First-principles data

Q: What does r2SCAN+rVV10 give for Al at the Zn position in Cs2MnZnF6 (Fm-3m, #225) (1 in 4) (remark: doubtful: the moment doesn't fit the electron count, so bands are partly filled on this k-mesh)?
A: The total magnetization of the cell is 20.41 μB and the max. atomic spin moment m_s is 4.473 μB.

Task: estimate the DFT-PBEsol result for F at the O position (site 2 of 6) in NbTi3O8 (Pmm2, #25) (1 in 16).
Answer: ΔE_sub 0.6 eV

Task: estimate the DFT-r2SCAN result for the (10-10) surface of IrAl2 (P-62m) (6.1 Å film) (remark: doubtful).
Answer: density of states within about 0.2 eV of the Fermi energy 0.438 states/eV per atom

Task: estimate the PBEsol+D3(BJ) result for GaAl4N5 (1 0 0) (I-4, #82) (3.5 Å film).
Answer: IP 5.5 eV

Q: What does DFT-PBEsol give for CaF2 (Fm-3m)?
A: The calculated largest E_g near the Fermi energy is 7.210 eV and the calculated HOMO-LUMO gap is 7.210 eV.
Experiment gives it a band gap of 12.0 eV (298 K).

Task: estimate the BLYP result for a neutral O interstitial in SrAg4Ge2 (P2/m) (28-atom cell, from the pure elements) (remark: doubtful: it includes the strain energy of another functional's geometry).
Answer: formation enthalpy -1.2 eV

Task: estimate the DFT-r2SCAN result for Pd at the vanadium position in Ti2VO6 (C222, #21) (1 in 4).
Answer: ΔE_sub 5.5 eV

Task: estimate the AM05+U result for Ba2TiSnO6 (Fm-3m, #225).
Answer: atomic volume 13 Å³ per atom